Calculated properties

* amorphous InGaZnO4, In atom (bonded to 5 O; 3.83 Å from the defect) at interstitial H (charge +1; as a hydroxyl; nearest metals In at 2.4 Å, In at 2.6 Å, Ga at 2.9 Å, In at 3.0 Å and Ga at 3.1 Å): LAK on r²SCAN geometries (remark: such values missed their lab check, which had only other elements; a learned potential made the glass) ¹¹⁵In quadrupole coupling C_Q (eQV_zz/h) 187 MHz
* 3C-SiC (space group F-43m), interstitial C, 3C polytype, charge 0, spin 1, about D2d symmetry, nucleus: Si with 4 C at 1.88 to 1.90 Å, 3.05 Å from the atom with the most spin, mean of 4 alike: PBEsol on HSE06 geometries (remark: not a gapped ground state in this method) Voronoi spin population of the atom 0.004 electrons
* Cu2O (space group Pn-3m), Er on Cu's site: DD-RSH-CAM (remark: this charge state isn't settled) nearest-neighbour distance d_NN of Er (neighbour: O), charge +2 2.12 Å, Er off-site displacement, q = +2 1.13 Å, nearest-neighbour distance d_NN of Er (neighbour: O), charge +1 2.12 Å, Er off-site displacement, q = +1 1.06 Å, nearest-neighbour distance d_NN of Er (neighbour: O), charge 0 2.12 Å, Er off-site displacement, q = 0 1.08 Å
* (100) crystal plane of beta-phase ZrF₄, as a surface, reaction ZrBr2* + F* + SiBr4(g) → ZrBr3* + SiFBr3(g) at a top Zr atom (originally bonded to 6 F), 1.54 nm² supercell: r²SCAN+rVV10 (remark: not checked against measurements; a state may be metastable) reaction energy of the ligand uptake step 0.09 eV